Calculated properties

r²SCAN predicts that B3GaAlSb5 [R3m] has a lowest q = 0 optical phonon frequency ν_opt (minus sign if imaginary) of 42.36 1/cm.
PET-MAD-S 1.6 (machine-learned potential) predicts that Mo2RuIr5Al4 [I4/mmm] (+1.6% uniaxial strain along [100]) has a cell volume per atom of 14.0 Å3/atom.